Simulation summary

Within r²SCAN on r²SCAN+rVV10 geometries, a C atom (bonded to H, C and N; 1.1 Å below the adsorbate-free surface's top heavy atom) of intact adsorbed imidazole on a-HfO₂ functionalized with OH at 6.7 groups/nm² (adsorbate coverage of 0.84 per nm²) (remark: one small patch, and a learned potential made the glass) is found to have a Q_Bader of C (ground state) of 0.35 e, a Q_Bader of C (final state, incl. core-hole charge) of -0.77 e and an adsorbate Bader electron gain in the core-hole state (overstates charge transfer) of 0.14.

Within r²SCAN on r²SCAN+rVV10 geometries, a C atom (bonded to H, 2 C and Mg; one of 6 alike) of intact adsorbed MgCp2 on amorphous Si₃N₄ with areal densities of 4.3 × 10¹⁴ NH₂/cm² and 4.3 × 10¹⁴ NH/cm² (adsorbate coverage of 0.86 per nm²) (remark: one small patch, and a learned potential made the glass; the surface is metastable, as it has a lower form; partly dissociated, with a bond stretched by over 18%) is found to have a Q_Bader of C (ground state) of -0.21 e, a Q_Bader of C (final state, incl. core-hole charge) of -1.30 e, an adsorbate Bader electron gain in the core-hole state (overstates charge transfer) of 0.09 and a range (max − min) of C 1s shifts over like atoms in the initial-state approximation of 0.44 eV.

A C atom (bonded to 3 H and S) of intact adsorbed MeSO3H on dehydrated a-SiO₂ (strained, exposed Si sites, 1.4 free OH nm⁻²) (adsorbate coverage of 0.69 per nm²) was studied in r²SCAN on r²SCAN+rVV10 geometries (remark: one small patch, and a learned potential made the glass; the surface is metastable, as it has a lower form; at best metastable, as a reacted form is lower), where its Q_Bader of C (ground state) equals -0.21 e, its Q_Bader of C (final state, incl. core-hole charge) equals -1.22 e and its adsorbate Bader electron gain in the core-hole state (overstates charge transfer) equals 0.09.

A C atom (in C8H12Pt; bonded to 2 H and Pt, and to Ru of the surface) of reacted Pt(MeCp)Me3 (split into C8H12Pt (on Al and Ru), CH3 (on Al and Ru) and H (on Ru)) on bare RuAl(110) (coverage 1.00 per nm²) was studied in r²SCAN on r²SCAN+rVV10 geometries (remark: other products may be lower), where its Q_Bader of C (ground state) equals -0.22 e, its Q_Bader of C (final state, incl. core-hole charge) equals -1.00 e and its adsorbate Bader electron gain in the core-hole state (overstates charge transfer) equals 0.96.

Within r²SCAN on r²SCAN+rVV10 geometries, a C atom (bonded to H and 2 C, and to 2 Mo of the surface; one of 2 alike) of intact adsorbed Mo(C6H6)2 on clean Mo(110) surface (adsorbate coverage of 0.89 per nm²) (remark: partly dissociated, with a bond stretched by over 18%; at best metastable, as a reacted form is lower) is found to have a Q_Bader of C (ground state) of -0.35 e, a Q_Bader of C (final state, incl. core-hole charge) of -1.23 e, an adsorbate Bader electron gain in the core-hole state (overstates charge transfer) of 0.85 and a range (max − min) of C 1s shifts over like atoms in the initial-state approximation of 0.11 eV.

Within r²SCAN on r²SCAN+rVV10 geometries, a C atom (in CH3O3S; bonded to 3 H and S) of reacted MeSO3H (split into CH3O3S (on Al) and H (on O)) on a-Al₂O₃ functionalized with OH at 7.2 groups/nm² (adsorbate coverage of 0.90 per nm²) (remark: one small patch, and a learned potential made the glass; the surface is metastable, as it has a lower form; other products may be lower) is found to have a Q_Bader of C (ground state) of -0.15 e, a Q_Bader of C (final state, incl. core-hole charge) of -1.17 e and an adsorbate Bader electron gain in the core-hole state (overstates charge transfer) of 0.08.

Within r2SCAN meta-GGA, an interstitial C atom in Co-Al compound CoAl (space group Pm3̄m) (energetically preferred site, C with 2 Co and 4 Al neighbors) (remark: run without spin, though r2SCAN would give the crystal moments) is found to have a QTAIM atomic charge q(C) of -1.97 e and a Bader atomic volume of carbon of 11.5 Å^3.

A C atom (in C2H6ClSi; bonded to 3 H and Si; one of 2 alike) of reacted SiMe2Cl2 (split into C2H6ClSi (on O and Ru) and Cl (on Ru)) on (0001) face of ruthenium with 25% of its hcp hollows filled by oxygen in a 2×2 superstructure (adsorbate coverage of 0.99 per nm²) was studied in r²SCAN on r²SCAN+rVV10 geometries (remark: other products may be lower; the hole is probably overscreened in this small cell), where its Q_Bader of C (final state, incl. core-hole charge) equals -1.41 e and its adsorbate Bader electron gain in the core-hole state (overstates charge transfer) equals 0.39.

A C atom (in C2H3O2; bonded to 3 H and C) of reacted acetic acid (split into C2H3O2 (on In) and H (on O)) on bare bixbyite In2O3(111) (coverage 0.56 per nm²) was studied in r²SCAN on r²SCAN+rVV10 geometries (remark: other products may be lower), where its Q_Bader of C (ground state) equals 0.00 e, its Q_Bader of C (final state, incl. core-hole charge) equals -1.09 e and its adsorbate Bader electron gain in the core-hole state (overstates charge transfer) equals 0.15.

Within r2SCAN meta-GGA, a complex of a vacant N site and substitutional C on the N site in c-BN (charge 0, atom: C with 4 B at 1.51 to 1.58 Å, part of the defect) is found to have a QTAIM atomic charge of C in the ground state of -2.49 e.

Within r²SCAN on r²SCAN+rVV10 geometries, a C atom (in C2H5; bonded to 3 H and C) of reacted ZnEt2 (split into C2H5Zn (on Ni and Si) and C2H5 (on Si)) on bare (010) surface of NiSi (space group Pnma, b < a and b < c) (adsorbate coverage of 0.44 per nm²) (remark: the thin slab distorts; the surface is metastable, as it has a lower form; other products may be lower) is found to have a Q_Bader of C (ground state) of -0.04 e, a Q_Bader of C (final state, incl. core-hole charge) of -1.10 e and an adsorbate Bader electron gain in the core-hole state (overstates charge transfer) of 0.34.

A C atom (in CH2O2; bonded to H and 2 O, and to Si of the surface) of reacted HCOOH (inserted into a surface Si-Si bond) on silicon (100) surface (2×1) whose dimers each carry one hydrogen atom and one OH group, with all the groups on the same side of the row (adsorbate coverage of 0.85 per nm²) was studied in r²SCAN on r²SCAN+rVV10 geometries (remark: other products may be lower), where its Q_Bader of C (ground state) equals 0.44 e, its Q_Bader of C (final state, incl. core-hole charge) equals -0.22 e and its adsorbate Bader electron gain in the core-hole state (overstates charge transfer) equals 0.37.